Simulation summary

DFT-r2SCAN predicts that Al6Si5 in R-3c (lattice fixed to that of Al6Ge5) has a bulk modulus B of 68 GPa.

PET-OMAD-S (machine-learned potential) predicts that BaPd2AsSb in I4/mmm has a bulk modulus B of 82 GPa.

PET-OMat-S (machine-learned potential) predicts that SnCo4 in R-3m has a bulk modulus B of 136 GPa.

PET-MAD-S 1.6 (machine-learned potential) gives AlZr7N2 in Fm-3m a bulk modulus B of 128 GPa.

As measured, LaNbO4 (C2/c) has a bulk modulus of 111 GPa. DFT-r2SCAN gives lanthanum orthoniobate in I4_1/amd a bulk modulus B of 118 GPa.

PET-OMat-S (machine-learned potential) predicts that Hg2Sn2Se3Te in R3m has a bulk modulus B of 22 GPa.

DFT-r2SCAN gives NiLi2Sr in Cmcm a bulk modulus B of 26 GPa.

MACE-MPA-0 (machine-learned potential) gives Au4NbMg3 in P4/mmm a bulk modulus B of 92 GPa.

MACE-MPA-0 (machine-learned potential) predicts that Ta2RhPt in Cmmm has a bulk modulus B of 253 GPa.

DFT-PBEsol predicts that ordered Ba0.5Sr0.5O2 in C2/m (under an applied pressure of 12 GPa) has a bulk modulus B of 137 GPa.

DFT-r2SCAN gives Ca3SeTe2 in P-3m1 (lattice fixed to that of Ca3STe2) a bulk modulus B of 51 GPa.

DFT-PBEsol gives AgNi4Ir in P3m1 a bulk modulus B of 217 GPa.